Q: What does r2SCAN+rVV10 give for the (111) surface plane of lithium titanium chloride Li₂TiCl₆ in C2/m, No. 12?
A: The surface energy per unit area is 0.2 J m⁻².

Task: estimate the r2SCAN result for the (110) surface plane of Mg₂In intermetallic in Cmcm, No. 63.
Answer: surface energy per unit area 0.6 J m⁻²